{"compound": "Hf6Si2P", "space_group": "P31m", "system": "neutral Si vacancy, 54-atom cell, from the pure elements", "method": "DFT (PBEsol)", "formation energy [eV]": 3.98}
{"compound": "Hf3Cu4Si2", "space_group": "P-62m", "system": "neutral Si vacancy, 27-atom cell, from the pure elements", "method": "hybrid DFT (HSE06)", "remark": "doubtful: it includes the strain energy of another functional's geometry", "formation energy [eV]": 3.53}
{"compound": "Cs2PtCl2Br2", "space_group": "Pmm2", "system": "neutral Pt-on-Br antisite, 28-atom cell, from the pure elements", "method": "DFT (r2SCAN)", "formation energy [eV]": 4.97}
{"compound": "Ca2Pd3AgSb4", "space_group": "P-4m2, tetragonal", "system": "neutral calcium vacancy, 30-atom cell, from the pure elements", "method": "hybrid DFT (HSE06)", "remark": "doubtful: it includes the strain energy of another functional's geometry", "formation energy [eV]": 3.45}
{"compound": "Sc3Ni8In", "space_group": "R3m, rhombohedral", "system": "neutral nickel vacancy (site 1 of 4), 36-atom cell, from the pure elements", "method": "DFT (PBEsol)", "remark": "doubtful: it relaxed to a cell whose proportions differ from the given one's by over 8%", "formation energy [eV]": 1.63}
{"compound": "Y2Pt5Si2", "space_group": "P4/mmm, tetragonal", "system": "neutral silicon vacancy, 36-atom cell, from the pure elements", "method": "r2SCAN-L", "remark": "doubtful: it includes the strain energy of another functional's geometry", "formation energy [eV]": 1.78}
{"compound": "perovskite LiNiH3", "system": "neutral nickel vacancy, 40-atom cell, from the pure elements", "method": "DFT (LDA)", "remark": "doubtful: it includes the strain energy of another functional's geometry", "formation energy [eV]": 1.12}
{"compound": "indium monotelluride", "space_group": "C2/m, monoclinic", "system": "neutral indium vacancy (site 1 of 3), 36-atom cell, In-rich", "method": "optB88-vdW", "remark": "doubtful: it includes the strain energy of another functional's geometry", "formation energy [eV]": 2.23}
{"compound": "Y3NiSn5", "space_group": "P31m, trigonal", "system": "neutral tin vacancy (9-fold site), 27-atom cell, from the pure elements", "method": "r2SCAN+rVV10", "formation energy [eV]": 0.61}
{"compound": "In3Ga3Se5Te", "space_group": "P3m1", "system": "neutral In-on-Ga antisite (site 1 of 3), 48-atom cell, from the pure elements", "method": "HSE06+D3(BJ)", "remark": "doubtful: it includes the strain energy of another functional's geometry", "formation energy [eV]": 0.18}
{"compound": "La4PoTe3", "space_group": "Pm-3m, cubic", "system": "neutral lanthanum vacancy (next to 6 Te), 32-atom cell, from the pure elements", "method": "DFT (r2SCAN)", "remark": "doubtful", "formation energy [eV]": 1.65}
{"compound": "Hf4SSe6Te", "space_group": "P3m1, trigonal", "system": "neutral selenium vacancy (site 1 of 6), 36-atom cell, from the pure elements", "method": "r2SCAN+D3(BJ)", "formation energy [eV]": 4.01}
{"compound": "LiTlSSe", "space_group": "I212121, orthorhombic", "system": "neutral sulfur-on-selenium antisite, 32-atom cell, from the pure elements", "method": "DFT (r2SCAN)", "formation energy [eV]": -0.06}
{"compound": "ordered Si0.5Ge0.5", "space_group": "P3m1, trigonal", "system": "neutral silicon vacancy, 36-atom cell, Si-rich", "method": "optB88-vdW", "remark": "doubtful: it includes the strain energy of another functional's geometry", "formation energy [eV]": 2.10}
{"compound": "Pt2Pd5Al", "space_group": "Pbam, orthorhombic", "system": "neutral platinum vacancy, 32-atom cell, from the pure elements", "method": "DFT (r2SCAN)", "formation energy [eV]": 1.39}
{"compound": "Ca2RhAu3Ga4", "space_group": "P-4m2, tetragonal", "system": "neutral rhodium-on-gold antisite (4-fold site), 30-atom cell, from the pure elements", "method": "PET-OMat-S (machine-learned potential)", "formation energy [eV]": -0.65}
{"compound": "Mo5Pt4", "space_group": "I4/mmm, tetragonal", "system": "neutral molybdenum vacancy (next to 6 Mo and 6 Pt), 27-atom cell, Mo-rich", "method": "DFT (PBEsol)", "formation energy [eV]": 2.48}
{"compound": "RbTaSBr4", "space_group": "C2", "system": "neutral Rb interstitial, 28-atom cell, from the pure elements", "method": "r2SCAN+D3(BJ)-ATM", "remark": "doubtful: it includes the strain energy of another functional's geometry", "formation energy [eV]": -0.93}
{"compound": "InGa5AlSb7", "space_group": "Cm, monoclinic", "system": "neutral interstitial aluminum, 42-atom cell, from the pure elements", "method": "hybrid DFT (HSE06)", "remark": "doubtful: it includes the strain energy of another functional's geometry", "formation energy [eV]": 2.02}
{"compound": "Ca2PtPd3Si4", "space_group": "P-4m2, tetragonal", "system": "neutral calcium-on-palladium antisite (4-fold site), 40-atom cell, from the pure elements", "method": "DFT (PBEsol)", "formation energy [eV]": 1.83}
{"compound": "ZrAuGe2", "space_group": "P4/mmm, tetragonal", "system": "neutral zirconium vacancy, 32-atom cell, from the pure elements", "method": "hybrid DFT (HSE06)", "remark": "doubtful: it includes the strain energy of another functional's geometry", "formation energy [eV]": 2.62}
{"compound": "CaFeIrP2", "space_group": "I-4m2, tetragonal", "system": "neutral phosphorus-on-iron antisite, 25-atom cell, from the pure elements", "method": "hybrid DFT (HSE06)", "remark": "doubtful: it includes the strain energy of another functional's geometry", "formation energy [eV]": 2.01}
{"compound": "SrBiVO5", "space_group": "P-1, triclinic", "system": "neutral oxygen vacancy (site 4 of 5), 32-atom cell, from the pure elements", "method": "hybrid DFT (HSE06)", "formation energy [eV]": 4.40}
{"compound": "Rb2MgMnF6", "space_group": "P4/mmm", "system": "neutral Rb interstitial, 30-atom cell, from the pure elements", "method": "hybrid DFT (HSE06)", "remark": "not the ground state; doubtful: it includes the strain energy of another functional's geometry", "formation energy [eV]": 6.85}